First-principles data

NiMoP$_2$ [P6$_3$/mmc] by DFT-r2SCAN → centre of the filled Mo d states -3.61 eV
MoP (molybdenum phosphide) [I4$_1$md] by DFT-r2SCAN → centre of the filled Mo d states -3.43 eV
MoP2 [Cmc21] by DFT-r2SCAN → centre of the filled Mo d states -3.13 eV
Mo$_2$P$_3$ [P$\bar{6}$m2] by DFT-r2SCAN → centre of the filled Mo d states -3.61 eV